Computed values

| formula | symmetry | theory | formation energy from the elements [eV per atom] |
|---|---|---|---|
| MgHfPdIn | #216 | GGA-PBEsol | -0.38 |